DFT results

| formula | space group | case | functional | remark | result |
|---|---|---|---|---|---|
| InAu2Sb | P4/mmm | -0.5% uniaxial strain along [100] | PET-MAD-S 1.6 (machine-learned potential) | - | E_strained − E_unstrained -0.068 meV per atom; uniaxial normal stress (compression negative) 0.162 GPa |
| BaCu2O2 | I41/amd | +3% (001) biaxial strain | rigid-ion Morse (force field) | doubtful: it relaxed to a cell whose proportions differ from the given one's by over 8% | E_strained − E_unstrained 6.296 meV per atom; average in-plane normal stress (+ tensile, − compressive) 1.944 GPa |
| Sr4Ni3PdIn4 | Pm | -1% (010) biaxial strain | SevenNet-l3i5 (machine-learned potential) | - | E_strained − E_unstrained 0.675 meV per atom; average in-plane normal stress (+ tensile, − compressive) -0.442 GPa |
| AgZnIn2 | R-3m | +2.4% (0001) biaxial strain, out-of-plane dimension fixed | DFT-HSE06 | - | E_strained − E_unstrained 8.778 meV per atom; average in-plane normal stress (+ tensile, − compressive) 2.514 GPa |